bond scission step AlCl3* → AlCl2* + Cl* on the Al/Sc-terminated (111) facet of Al3Sc decorated with Al adatoms at 16.4 nm⁻², surface cell area 1.16 nm²; rev-vdW-DF2 (remark: this method missed its lab check on clean surfaces' barriers; the surface itself rearranges; an adsorbed state may be short-lived; further bonds break past the saddle); forward barrier Ea,fwd, referenced to the adsorbed reactant 0.50 eV
amorphous SiO2 with 4.1 OH per nm², C atom (in C6H16N2Zr; bonded to 3 H and N; one of 2 alike) of the adsorbed product of the step O-H* + O-Zr(NEtMe)3* → (O)2Zr(NEtMe)2* + HNEtMe (earlier: Zr(NEtMe)4 binds at O-H and loses NEtMe as HNEtMe), coverage 0.69 per nm²; PBEsol ΔSCF on r2SCAN+rVV10 geometries (remark: its lab check passed, but had no case like this; one small patch, and a learned potential made the glass; the surface is metastable, as it has a lower form; the product may have lower forms); EB(C 1s) (adsorbate-free surface E_vac = 0, calibrated to one experimental line) 290.74 eV
RuAl in No. 221, gallium atoms randomly occupying aluminum lattice sites, 25.0 defects per 100 lattice sites, i.e. 50% of the Al sublattice; PBEsol; typical nearest-neighbour Al–Al separation 2.95 angstrom; typical separation of Al from its nearest Ga neighbour 2.97 angstrom; typical separation of Al from its nearest Ru neighbour 2.57 angstrom; typical nearest-neighbour Ga–Ga separation 2.99 angstrom; typical separation of Ga from its nearest Ru neighbour 2.56 angstrom; typical nearest-neighbour Ru–Ru separation 2.96 angstrom
C in No. 227, substitutional Ir dopant, net magnetization 0 μB (q = +1), 1 μB (q = 0); DD-r2SCAN (remark: such values missed their lab check); Franck–Condon relaxation energy in charge state +1 after a vertical transition from charge state 0 0.33 eV; dimensionless Huang–Rhys coupling constant S for the defect relaxing in charge state +1 from its charge 0 geometry 11; effective mode energy in charge state +1, one-dimensional +1/0 configuration coordinate 31 meV; Franck–Condon relaxation energy in charge state 0 after a vertical transition from charge state +1 0.29 eV; dimensionless Huang–Rhys coupling constant S for the defect relaxing in charge state 0 from its charge +1 geometry 10; effective mode energy in charge state 0, one-dimensional +1/0 configuration coordinate 28 meV